DFT results

Calculations on Ta at the Σ19 (116)[1-10] symmetric tilt grain boundary in bcc Mo (substituting for Mo, 1.63 solute atoms per nm²) with LAK + Landauer transport (remark: the same calculation in r2SCAN missed its lab check on pure metals' clean boundaries; may not be converged) yield a solute-induced increase in specific grain boundary resistance of -0.038 fΩ m², an areal resistance of 0.859 fΩ m², an average reflection probability R of 50.6 % and an area-normalized Landauer conductance of 0.5887 ×10¹⁵ S/m².
With PBEsol + Landauer transport, we obtain for interstitial-site C at the 22° asymmetric boundary joining (10 -9 -1 7) and (5 -11 6 7) grain surfaces in Ru (hcp) (site 42 of 101, sorted from most to least stable with an ML potential, 0.84 solute atoms nm⁻²) (remark: the same calculation in r2SCAN missed its lab check on pure metals' clean boundaries; the solute changed the boundary's structure) a solute-induced increase in specific grain boundary resistance of 0.034 fΩ m², an areal resistance of 0.701 fΩ m², a mean electron reflection probability for incidence from the (10 -9 -1 7) grain of 52.0 %, a mean electron reflection probability for incidence from the (5 -11 6 7) grain of 53.1 % and an area-normalized Landauer conductance of 0.7496 ×10¹⁵ S/m².
Calculations on Al solute at the fcc Cu Σ7 (321)[-111] STGB (replacing Cu, 1.05 solute atoms per nm²) with PBEsol + Landauer transport (remark: the same calculation in r2SCAN missed its lab check on pure metals' clean boundaries; may not be converged) yield a solute-induced increase in specific grain boundary resistance of -0.007 fΩ m², an areal resistance of 0.148 fΩ m², an average reflection probability R of 14.5 % and an area-normalized Landauer conductance of 0.9795 ×10¹⁵ S/m².